Simulation summary

| formula | system | method | remark | bond length from Ru to the ligand's carbonyl O [Å] | length of the shortest Ru–OH₂ bond [Å] | maximum Ru–O distance to coordinated water [Å] |
|---|---|---|---|---|---|---|
| monocation [Ru(C$_5$H$_7$O$_2$)(H$_2$O)$_4$]⁺ in water solution | octahedral, singlet, ligand bound by 2 carbonyl O; ligand, in any protonation state: acetylacetonate | B3LYP-D4/C-PCM with no outer waters | a structure keeps a stray imaginary mode | 2.023 | 2.141 | 2.181 |